Computed values

HSE06 with spin–orbit coupling gives holes in TaLa$_3$O$_7$ in Cmmm a thermoelectric power at 600 K and a carrier density of 1e+18 cm⁻³ of 786 μV K⁻¹, a thermoelectric power at 600 K and a carrier density of 1e+19 cm⁻³ of 587 μV K⁻¹, a thermoelectric power at 600 K and a carrier density of 1e+20 cm⁻³ of 390 μV K⁻¹ and a thermoelectric power at 600 K and a carrier density of 1e+21 cm⁻³ of 198 μV K⁻¹.
r²SCAN with spin–orbit coupling predicts that holes in As$_2$Te$_3$O$_{11}$ in P$\bar{1}$ has a thermoelectric power at 600 K and a carrier density of 1e+18 cm⁻³ of 731 μV K⁻¹, a thermoelectric power at 600 K and a carrier density of 1e+19 cm⁻³ of 533 μV K⁻¹, a thermoelectric power at 600 K and a carrier density of 1e+20 cm⁻³ of 336 μV K⁻¹ and a thermoelectric power at 600 K and a carrier density of 1e+21 cm⁻³ of 151 μV K⁻¹.
r²SCAN with spin–orbit coupling gives electrons in BaHCl in P4/nmm a thermoelectric power at 600 K and a carrier density of 1e+18 cm⁻³ of -510 μV K⁻¹, a thermoelectric power at 600 K and a carrier density of 1e+19 cm⁻³ of -314 μV K⁻¹ and a thermoelectric power at 600 K and a carrier density of 1e+20 cm⁻³ of -136 μV K⁻¹.
r²SCAN with spin–orbit coupling gives electrons in BaGe$_2$As$_2$ in P4$_2$mc (remark: The undoped crystal's own electrons and holes change the coefficient by 10 μV/K or more up to 10¹⁸ per cm³ at 600 K and up to 10¹⁹ at 900 K, and the second set's often at heavier doping and lower temperature too. Those values hang on the gap, and on giving electrons and holes the same relaxation time. r2SCAN usually makes a gap too narrow. HSE06 gives these bands a gap of 0.69 eV) a thermoelectric power at 600 K and a carrier density of 1e+18 cm⁻³ of -387 μV K⁻¹, a thermoelectric power at 600 K and a carrier density of 1e+19 cm⁻³ of -374 μV K⁻¹, a thermoelectric power at 600 K and a carrier density of 1e+20 cm⁻³ of -194 μV K⁻¹ and a thermoelectric power at 600 K and a carrier density of 1e+21 cm⁻³ of -57 μV K⁻¹.
r²SCAN with spin–orbit coupling predicts that holes in PdCs$_2$C$_2$ in P$\bar{3}$m1 has a thermoelectric power at 600 K and a carrier density of 1e+18 cm⁻³ of 755 μV K⁻¹, a thermoelectric power at 600 K and a carrier density of 1e+19 cm⁻³ of 556 μV K⁻¹, a thermoelectric power at 600 K and a carrier density of 1e+20 cm⁻³ of 358 μV K⁻¹ and a thermoelectric power at 600 K and a carrier density of 1e+21 cm⁻³ of 162 μV K⁻¹.
r²SCAN with spin–orbit coupling gives electrons in HfScCuS$_4$ in Imma (remark: The undoped crystal's own electrons and holes change the coefficient by 10 μV/K or more up to 10¹⁸ per cm³ at 300 K, up to 10¹⁹ at 600 K and up to 10¹⁹ at 900 K, and the second set's often at heavier doping and lower temperature too. Those values hang on the gap, and on giving electrons and holes the same relaxation time. r2SCAN usually makes a gap too narrow. HSE06 gives these bands a gap of 0.89 eV) a thermoelectric power at 600 K and a carrier density of 1e+18 cm⁻³ of -78 μV K⁻¹, a thermoelectric power at 600 K and a carrier density of 1e+19 cm⁻³ of -165 μV K⁻¹ and a thermoelectric power at 600 K and a carrier density of 1e+20 cm⁻³ of -88 μV K⁻¹.
r²SCAN with spin–orbit coupling gives electrons in Bi$_4$Pd$_4$Zr$_3$ in I$\bar{4}$2m (remark: The undoped crystal's own electrons and holes change the coefficient by 10 μV/K or more up to 10¹⁸ per cm³ at 600 K and up to 10¹⁹ at 900 K, and the second set's often at heavier doping and lower temperature too. Those values hang on the gap, and on giving electrons and holes the same relaxation time. HSE06 gives these bands a gap of 0.54 eV) a thermoelectric power at 600 K and a carrier density of 1e+18 cm⁻³ of -288 μV K⁻¹, a thermoelectric power at 600 K and a carrier density of 1e+19 cm⁻³ of -310 μV K⁻¹, a thermoelectric power at 600 K and a carrier density of 1e+20 cm⁻³ of -182 μV K⁻¹ and a thermoelectric power at 600 K and a carrier density of 1e+21 cm⁻³ of -102 μV K⁻¹.
r²SCAN with spin–orbit coupling gives electrons in alpha-Ce(SO$_4$)$_2$·4H$_2$O (remark: The undoped crystal's own electrons and holes change the coefficient by 10 μV/K or more up to 10¹⁸ per cm³ at 600 K and up to 10²⁰ at 900 K, and the second set's often at heavier doping and lower temperature too. Those values, of which some even have their sign reversed, hang on the gap, and on giving electrons and holes the same relaxation time. r2SCAN usually makes a gap too narrow. HSE06 gives these bands a gap of 2.56 eV; The electrons are so heavy that they may hop rather than move in bands, which the calculation assumes) a thermoelectric power at 600 K and a carrier density of 1e+18 cm⁻³ of -878 μV K⁻¹, a thermoelectric power at 600 K and a carrier density of 1e+19 cm⁻³ of -699 μV K⁻¹, a thermoelectric power at 600 K and a carrier density of 1e+20 cm⁻³ of -501 μV K⁻¹ and a thermoelectric power at 600 K and a carrier density of 1e+21 cm⁻³ of -302 μV K⁻¹.
r²SCAN with spin–orbit coupling predicts that electrons in half-Heusler PtTiGe in F$\bar{4}$3m (remark: The undoped crystal's own electrons and holes change the coefficient by 10 μV/K or more up to 10¹⁹ per cm³ at 900 K, and the second set's often at heavier doping and lower temperature too. Those values hang on the gap, and on giving electrons and holes the same relaxation time) has a thermoelectric power at 600 K and a carrier density of 1e+18 cm⁻³ of -657 μV K⁻¹, a thermoelectric power at 600 K and a carrier density of 1e+19 cm⁻³ of -460 μV K⁻¹, a thermoelectric power at 600 K and a carrier density of 1e+20 cm⁻³ of -271 μV K⁻¹ and a thermoelectric power at 600 K and a carrier density of 1e+21 cm⁻³ of -139 μV K⁻¹.
r²SCAN with spin–orbit coupling predicts that electrons in MoYN$_3$ in P2$_1$/m has a thermoelectric power at 600 K and a carrier density of 1e+18 cm⁻³ of -591 μV K⁻¹, a thermoelectric power at 600 K and a carrier density of 1e+19 cm⁻³ of -394 μV K⁻¹, a thermoelectric power at 600 K and a carrier density of 1e+20 cm⁻³ of -207 μV K⁻¹ and a thermoelectric power at 600 K and a carrier density of 1e+21 cm⁻³ of -77 μV K⁻¹.
HSE06 with spin–orbit coupling predicts that holes in ScAg$_5$F$_8$ in C2 (remark: The holes are so heavy that they may hop rather than move in bands, which the calculation assumes) has a thermoelectric power at 600 K and a carrier density of 1e+18 cm⁻³ of 814 μV K⁻¹, a thermoelectric power at 600 K and a carrier density of 1e+19 cm⁻³ of 616 μV K⁻¹, a thermoelectric power at 600 K and a carrier density of 1e+20 cm⁻³ of 418 μV K⁻¹ and a thermoelectric power at 600 K and a carrier density of 1e+21 cm⁻³ of 220 μV K⁻¹.
HSE06 with spin–orbit coupling gives electrons in PdAgO$_2$ in P2/m a thermoelectric power at 600 K and a carrier density of 1e+18 cm⁻³ of -628 μV K⁻¹, a thermoelectric power at 600 K and a carrier density of 1e+19 cm⁻³ of -430 μV K⁻¹, a thermoelectric power at 600 K and a carrier density of 1e+20 cm⁻³ of -235 μV K⁻¹ and a thermoelectric power at 600 K and a carrier density of 1e+21 cm⁻³ of -81 μV K⁻¹.
HSE06 with spin–orbit coupling gives holes in Bi$_2$Pd$_3$S$_2$ in C2/m a thermoelectric power at 600 K and a carrier density of 1e+18 cm⁻³ of -9 μV K⁻¹, a thermoelectric power at 600 K and a carrier density of 1e+19 cm⁻³ of -9 μV K⁻¹, a thermoelectric power at 600 K and a carrier density of 1e+20 cm⁻³ of -9 μV K⁻¹ and a thermoelectric power at 600 K and a carrier density of 1e+21 cm⁻³ of -13 μV K⁻¹.
HSE06 with spin–orbit coupling predicts that holes in Ba2InSbO6 in Fm-3m has a thermoelectric power at 600 K and a carrier density of 1e+18 cm⁻³ of 805 μV K⁻¹, a thermoelectric power at 600 K and a carrier density of 1e+19 cm⁻³ of 607 μV K⁻¹, a thermoelectric power at 600 K and a carrier density of 1e+20 cm⁻³ of 409 μV K⁻¹ and a thermoelectric power at 600 K and a carrier density of 1e+21 cm⁻³ of 213 μV K⁻¹.
HSE06 with spin–orbit coupling predicts that holes in KNaO in P4/nmm has a thermoelectric power at 600 K and a carrier density of 1e+18 cm⁻³ of 849 μV K⁻¹, a thermoelectric power at 600 K and a carrier density of 1e+19 cm⁻³ of 650 μV K⁻¹, a thermoelectric power at 600 K and a carrier density of 1e+20 cm⁻³ of 453 μV K⁻¹ and a thermoelectric power at 600 K and a carrier density of 1e+21 cm⁻³ of 264 μV K⁻¹.
HSE06 with spin–orbit coupling predicts that electrons in orthorhombic perovskite CaKF$_3$ has a thermoelectric power at 600 K and a carrier density of 1e+18 cm⁻³ of -508 μV K⁻¹, a thermoelectric power at 600 K and a carrier density of 1e+19 cm⁻³ of -312 μV K⁻¹ and a thermoelectric power at 600 K and a carrier density of 1e+20 cm⁻³ of -135 μV K⁻¹.